orthorhombic InFeNP in Pmm2, #25, +1.5% biaxial strain in the (001) plane by GGA-PBEsol => V/N 15.3 A^3/atom
monoclinic V4GeSi7 in C2, #5 by GGA-PBEsol => V/N 12.7 A^3/atom